r2SCAN + T-matrix and Boltzmann transport gives S incorporated on the As sublattice in cubic boron monoarsenide (F-43m, No. 216) (uncharged, spin magnetic moment 1 μ_B) (remark: this method missed its lab check; leaves out scattering by the defect's spin or reorientation) a defect concentration at which κ_latt(300 K) is 10% below its defect-free value of 7.5e+17 cm⁻³ and a defect concentration at which κ_latt(300 K) is 50% below its defect-free value of 7.5e+18 cm⁻³.